* a-InZnO (In:Zn = 2:1), In atom (bonded to 6 O; 2.48 Å from the defect) at interstitial H (charge +1; as a hydroxyl; nearest metals Zn at 2.4 Å, In at 2.5 Å, In at 2.6 Å, In at 2.7 Å and Zn at 2.8 Å): LAK on r2SCAN geometries (remark: such values missed their lab check, which had only other elements; a learned potential made the glass) C_Q(¹¹⁵In) -263 MHz
* aqueous-phase reaction between HOCl and SiH(OH)(GeH$_3$)$_2$ forming HCl and SiH(OH)(GeH$_3$)(OGeH$_3$), undissociated molecules at 1 mol/L in pure water, no explicit solvent: PBE0-D3(BJ)/SMD//B3LYP-D4 (remark: checked against only a few measurements) Δ$_r$G(25 °C) -349.8 kJ/mol
* non-crystalline In–Ga–Zn oxide with [In]:[Ga]:[Zn] = 1:2:1, In atom (neighbours O at 2.08, 2.12, 2.22, 2.26 and 2.34 Å; nearest metal Ga at 2.98 Å; 3.16 Å from the defect) at an O vacancy holding one H (charge 0; as H on metal; the missing O was bonded to 2 In and 1 Ga; nearest metals Ga at 2.0 Å, In at 2.1 Å, In at 2.2 Å, In at 3.2 Å and Zn at 3.3 Å): HSE06 on r2SCAN geometries (remark: not checked against measurements; a learned potential made the glass; it may ionize in a larger cell; this method's Ga and In couplings were 30 to 70% too small in two measured radicals; the isotropic part lacks core polarization; this form is never the stable one in HSE06) ¹¹⁵In Fermi contact hyperfine coupling 1126 MHz, A$_{min}$(¹¹⁵In) (hyperfine principal value of smallest magnitude) 1104 MHz, ¹¹⁵In A-tensor principal value (middle by absolute value) 1105 MHz, principal ¹¹⁵In hyperfine coupling constant of greatest magnitude 1169 MHz
* isolated slab with 6 metal-atom layers built from bulk ferroelectric Pca21 HfO$_2$ in the (010) orientation, polar axis c, 2×1 cell, bare, doped with 2 Y for Hf and 1 O vacancy per 53 Å² cell, dopants in the outermost cation layer at the face with the higher vacuum level before doping: r2SCAN+rVV10 (remark: this method missed its lab check; includes the doped film's leaving its phase with the dopants in the middle) Y seg. energy vs. mid-slab position (favourable when negative) 0.225 eV per Y
* a (110) superlattice of perovskite CaTiO3 and CaHfO3, 1 and 1 cation planes in turn, stress-free: HSE06 on r2SCAN+rVV10 geometries (remark: not checked against measurements) total energy minus the combined energy of 0.5 CaTiO$_3$ and 0.5 CaHfO$_3$, each in the perovskite structure 72.6 meV per formula unit
* monoclinic HfO2 (P21/c), C on O's site next to Si on Hf's site, on the O site with 4 Hf neighbours at a mean 2.20 Å, net spin 0 μB at charge +2 and 1 μB at charge +1, in a metastable form at charge +2: DD-r2SCAN (remark: it has rearranged away from the named sites; one charge is never the lowest (negative U); the host also self-traps holes; such barriers missed their lab check, and real ones can be far lower) ΔE$_b$ for hole capture, q = +1 (classical, from potential energy curves along the configuration coordinate) 0.43 eV, hole capture barrier from Marcus theory (initial charge state +1) 0.38 eV
* Al8SbAs7 (F-43m), Re on Al's site, an ordered alloy, on the 16e site with 3 As + 1 Sb neighbours at a mean 2.49 Å, with the pure elements as reservoirs: r2SCAN with HSE06 band edges (remark: not checked against measurements) formation energy ΔE$_f$ with the Fermi level at the center of the bandgap 3.88 eV, stable charge state q at midgap E$_F$ 0.00 e
* a-InGaO (In:Ga = 1:2), O atom (bonded to 3 Ga; 3.14 Å from the defect) at interstitial H (charge +1; as a hydroxyl; nearest metals Ga at 2.2 Å, Ga at 2.4 Å, Ga at 2.5 Å, In at 2.9 Å and Ga at 3.3 Å): LAK on r2SCAN geometries (remark: such values missed their lab check; a learned potential made the glass) ¹⁷O quadrupole coupling C_Q (eQV_zz/h) 5.69 MHz